Computed values

* GaN, Mg atom occupying a Ga lattice site neighboring a F atom occupying a N lattice site, charge -1, atom: F with 2 Ga at 1.90 to 2.20 Å and 1 Mg at 1.91 Å, part of the defect: r2SCAN meta-GGA ground-state q_Bader(F) -0.87 e